film of Pb₂O₃(100) on CoAl₂O₄(110)
functional: r²SCAN+rVV10 with HSE06 band edges
valence band offset E_v(film) − E_v(substrate): 0.11 eV
conduction band offset E_c(film) − E_c(substrate): -3.00 eV

VN(100)/tetragonal BaTiO₃(100)
functional: r²SCAN+rVV10
d_min (film–substrate): 2.01 Å
interface dipole Δ: -0.49 eV

NiS(101̄1)/SnS₂(0001)
functional: r²SCAN+rVV10
d_min (film–substrate): 2.23 Å
interface dipole Δ: 0.01 eV

Pd₁₆S₇(110)/SnTe(110)
functional: r²SCAN+rVV10
d_min (film–substrate): 2.57 Å
interface dipole Δ: 0.31 eV

Al(110)/Si₃Ge(112) [diamond structure (110)] stack
functional: r²SCAN+rVV10 with HSE06 band edges
remark: this method failed a lab check: a barrier's change between two metals on one substrate
n-SBH: 0.62 eV
p-SBH: 0.21 eV

GaP/Al₀.₂₅Ga₀.₇₅As₀.₁₂₅P₀.₈₇₅ heterostructure on a (001) GaP substrate
functional: HSE06 with spin–orbit coupling
conduction band offset E_c(second layer) − E_c(first layer): -0.144 eV
valence band offset E_v(first layer) − E_v(second layer): 0.030 eV
computed band gap of the first layer: 2.218 eV
computed band gap of the second layer: 2.104 eV

Al(111)/V₂O₅(001)
functional: r²SCAN+rVV10
d_min (film–substrate): 1.76 Å
interface dipole Δ: -3.13 eV

film of YRh₂ on AlGaN₂(101̄0)
functional: r²SCAN with HSE06 band edges
remark: this method failed its lab check
n-SBH: 2.45 eV
p-SBH: 1.74 eV